Compound & Space group & Functional & Maximum local moment m_max [μB] & Magnetic polarization J [T] & Magnetic energy difference ΔE = E_other − EFM (lowest-energy other order) [meV per magnetic atom] \\
\hline
hexagonal FeCuLu2O5 & P-6m2, #187 & r2SCAN+U & 3.88 & 0.00 & -168 \\